Within ωB97X-D3(BJ), gaseous GeBr2I2 (name: dibromodiiodogermane) is found to have a vibrational zero-point energy of 0.100 eV, a lowest normal-mode frequency (harmonic) of 61 cm-1 and a highest harmonic vibrational frequency of 347 cm-1. gaseous IrO2Cl2 (name: dichlorodioxoiridium) was studied in ωB97X-D3(BJ), where its vibrational zero-point energy equals 0.218 eV, its lowest normal-mode frequency (harmonic) equals 79 cm-1 and its highest harmonic vibrational frequency equals 1019 cm-1. Within ωB97X-D3(BJ), gaseous AsH2(SiH3)⁺ (doublet, cation of: (silyl)arsine) is found to have a vibrational zero-point energy of 1.100 eV, a lowest normal-mode frequency (harmonic) of 101 cm-1 and a highest harmonic vibrational frequency of 2385 cm-1. gaseous PCl2(OSiMe3) (name: dichloro(trimethylsiloxy)phosphine) was studied in ωB97X-D3(BJ), where its vibrational zero-point energy equals 3.287 eV. gaseous P(OH)2 (name: dihydroxophosphorus) was studied in ωB97X-D3(BJ), where its vibrational zero-point energy equals 0.755 eV, its lowest normal-mode frequency (harmonic) equals 186 cm-1 and its highest harmonic vibrational frequency equals 3875 cm-1. gaseous WCp (name: (cyclopentadienyl)tungsten) was studied in ωB97X-D3(BJ) (remark: a ground state's spin is unsure; a structure keeps a stray imaginary mode), where its vibrational zero-point energy equals 2.245 eV. Within ωB97X-D3(BJ), gaseous CoCl2(SMe2)⁺ (quintet, cation of: dichloro(dimethyl sulfide)cobalt) (remark: a ground state's spin is unsure) is found to have a vibrational zero-point energy of 2.204 eV. Within ωB97X-D3(BJ), gaseous AlMe2(SiMe3) (name: dimethyl(trimethylsilyl)aluminium) is found to have a vibrational zero-point energy of 4.974 eV. gaseous WCl5(C2H4)⁺ (singlet, cation of: pentachloro(ethylene)tungsten) was studied in ωB97X-D3(BJ), where its vibrational zero-point energy equals 1.704 eV. Within ωB97X-D3(BJ), gaseous PI3 (name: phosphorus triiodide) is found to have a vibrational zero-point energy of 0.087 eV. Within ωB97X-D3(BJ), gaseous SiH(OH)2 (name: hydridodihydroxosilicon) is found to have a vibrational zero-point energy of 0.973 eV, a lowest normal-mode frequency (harmonic) of 204 cm-1 and a highest harmonic vibrational frequency of 3923 cm-1. gaseous Ni(CO)3(PH3)⁻ (doublet, in loosely held pieces, anion of: tricarbonyl(phosphine)nickel) was studied in ωB97X-D3(BJ), where its vibrational zero-point energy equals 1.323 eV. gaseous ReO3Cl⁻ (doublet, anion of: chlorotrioxorhenium) was studied in ωB97X-D3(BJ), where its vibrational zero-point energy equals 0.270 eV, its lowest normal-mode frequency (harmonic) equals 88 cm-1 and its highest harmonic vibrational frequency equals 1016 cm-1. Within ωB97X-D3(BJ), gaseous Mo(NtBu)2Br⁺ (singlet, cation of: bromobis(tert-butylimido)molybdenum) is found to have a vibrational zero-point energy of 6.985 eV. Within ωB97X-D3(BJ), gaseous Ta(NtBu)(OH)2 (name: (tert-butylimido)dihydroxotantalum) is found to have a vibrational zero-point energy of 4.149 eV. gaseous Zn(NEtMe)2 (name: bis(ethylmethylamido)zinc) was studied in ωB97X-D3(BJ), where its vibrational zero-point energy equals 6.007 eV. Within ωB97X-D3(BJ), gaseous Mo(EtCp)2⁺ (quartet, cation of: bis(ethylcyclopentadienyl)molybdenum) is found to have a vibrational zero-point energy of 7.746 eV. Within ωB97X-D3(BJ), gaseous Te(tBu)F (name: (tert-butyl)fluorotellurium) is found to have a vibrational zero-point energy of 3.372 eV. gaseous BH⁺ (doublet, cation of: boron monohydride) was studied in ωB97X-D3(BJ), where its vibrational zero-point energy equals 0.158 eV and its harmonic frequency equals 2548 cm-1. gaseous AlCl(OtBu) (name: (tert-butoxo)chloroaluminium) was studied in ωB97X-D3(BJ), where its vibrational zero-point energy equals 3.491 eV. gaseous Si(iPr)3⁺ (singlet, cation of: triisopropylsilicon) was studied in ωB97X-D3(BJ), where its vibrational zero-point energy equals 7.725 eV. Within ωB97X-D3(BJ), gaseous Ti(OH)⁺ (triplet, cation of: hydroxotitanium) is found to have a vibrational zero-point energy of 0.308 eV. gaseous IrClBr⁺ (quintet, cation of: bromochloroiridium) was studied in ωB97X-D3(BJ) (remark: a ground state's spin is unsure), where its vibrational zero-point energy equals 0.050 eV. Within ωB97X-D3(BJ), gaseous FeH2(CO)2 (name: dicarbonyldihydridoiron) is found to have a vibrational zero-point energy of 0.781 eV, a lowest normal-mode frequency (harmonic) of 84 cm-1 and a highest harmonic vibrational frequency of 2219 cm-1.